Q: What does DFT-PBE give for rutile hafnia?
A: The lowest optical phonon at the zone centre (negative if imaginary) is 94.03 cm⁻¹.

Task: estimate the DFT-PBEsol result for Cu₂GaScO₄ (P3̄m1) (on the lattice of Cu2GaAlO4).
Answer: lowest optical phonon at the zone centre (negative if imaginary) 21.43 cm⁻¹ and mean electronic relative permittivity 6.543

Task: estimate the MACE-MPA-0 (machine-learned potential) result for TaNb3As2Sb2 (Cm).
Answer: lowest optical phonon at the zone centre (negative if imaginary) 88.09 cm⁻¹

Task: estimate the DFT-PBEsol result for ordered Sc₀.₅Al₀.₅N (Cm) (on the lattice of InAlN2).
Answer: lowest optical phonon at the zone centre (negative if imaginary) 164.8 cm⁻¹, mean electronic relative permittivity 5.864 and long-wavelength refractive index (mean over directions) 2.422

Q: What does DFT-PBE give for Sn₃S₂Se (P3̄m1) (on the lattice of Pb3S2Se)?
A: The lowest optical phonon at the zone centre (negative if imaginary) is -83.98 cm⁻¹.

Q: What does DFT-PBE give for Al₂CS (R3m)?
A: The lowest optical phonon at the zone centre (negative if imaginary) is 149.7 cm⁻¹.

Q: What does PET-OMAD-S (machine-learned potential) give for wurtzite Si₀.₅Ge₀.₅ (P6₃mc) (-1.5% uniaxial strain along [11-20])?
A: The lowest optical phonon at the zone centre (negative if imaginary) is 66.71 cm⁻¹.

Task: estimate the DFT-PBEsol result for GaAl₂As₃ (P3m1) (on the lattice of GaAl2P3).
Answer: lowest optical phonon at the zone centre (negative if imaginary) 46.20 cm⁻¹